DFT results

According to r2SCAN on HSE06 geometries, a Ca-for-Al substitution complexed with the N vacancy in aluminum nitride (charge -1, spin 1/2, about C1 symmetry, nucleus: Ca with 4 N at 2.20 to 2.95 Å, part of the defect, 2.94 Å from the atom with the most spin) (remark: the isotropic part lacks core polarization) has a ⁴³Ca Fermi contact coupling of -3.51 MHz and an anisotropic ⁴³Ca hyperfine constant b (A∥ = a + 2b) of -3.11 MHz.